H2* → 2 H* on silicon-terminated NiSi2(111) precovered with 13.0 silicon atoms per square nanometre, 1.15 nm² cell; RPBE//rev-vdW-DF2 (remark: not checked against measurements); reaction energy relative to isolated adsorbed species, without coadsorbate interactions: -0.54 eV
hydrogenated amorphous silicon carbon nitride (SiCN:H) with 21 at.% H (model composition Si46N32C26H28), reaction Si-C + HCl → Si-Cl + H-C of one molecule with one Si-C bond, at one 1.96 Å bond picked for a low transition state and as typical, with the attacked Si bonded to 2 N and 2 C, and the leaving C to 1 H and 3 Si at angles of 106°, 114° and 120° to the bond; r2SCAN on r2SCAN+rVV10 geometries (remark: the same calculation in r2SCAN+rVV10 missed its lab check on reaction energies; the glass is a bond-switching model; this glass's gap and easiest reactions may be those of defects); energy of the product minus that of the free molecule plus the empty glass: -1.02 eV